the aqueous cleavage of the Ga-O bond of GaCl2(H2O)-OGa(OH)2(H2O) (a cluster model of Ga2O3) by F⁻, 3 further explicit waters, etchant at 1 mol/L, a path on which the metal first binds the new group by LC-ωPBE-D3(BJ)/SMD//B3LYP-D4 (remark: this method missed its lab check; the change with temperature is unreliable; the metal has fewer neighbors than in many solids, so may react far more easily than its film; the metal may hold too few waters; ωB97M-V's barriers on metals are below measured ones; forms with a further bridge, which can be much lower, were left out) → log10 of the Eyring rate per bond in s⁻¹ (80 °C, 1 mol/L of etchant) 7.5